Crystal  Functional  Adatom–Ti bond length (shortest) at the lowest-barrier diffusion transition state [Å]  Adatom height at the transition state of the easiest hop, relative to the clean surface's outermost atom [Å]  abs(ms) of the adatom from Hirshfeld partitioning, saddle point of the lowest-barrier hop [μB]
Pt/Ti(0001) (single adatom, 1.5% biaxial tensile strain)  DFT (PBEsol)  2.43  1.76  0.00